Simulation summary

Crystal  Case  Method  Remark  C_Q(¹¹⁵In) [MHz]
amorphous oxide of In and Zn in the atomic ratio 5:1  In atom (bonded to 5 O at 2.09 to 2.24 Å), quenched, defect-free, sample ID 7  r2SCAN with semicore states  such values missed their lab check, which had only other elements; a learned potential made the glass  -163
amorphous In-Ga-Zn-O (In:Ga:Zn = 3:1:1)  In atom (bonded to 5 O; to 6 O without the defect; 2.24 Å from the defect) at an O vacancy with one H 2.9 Å away (charge -1; as H on metal; the missing O was bonded to 2 In, 1 Ga and 1 Zn; the metals nearest to the vacant site are Ga at 1.4 Å, In at 2.0 Å, In at 2.2 Å, Zn at 2.4 Å and Ga at 3.2 Å)  LAK on r2SCAN geometries  such values missed their lab check, which had only other elements; a learned potential made the glass; the structure isn't a minimum in HSE06; it may ionize in a larger cell; metals trap two of the electrons, and in HSE06 such forms are almost never as stable as charge +1  -229